Crystal	Method	Remark	Migration barrier of the Ge_Al–V_Al complex [eV]
Ge diffusion in bulk fcc Al	PBEsol	the same calculation in r2SCAN missed its lab check	0.64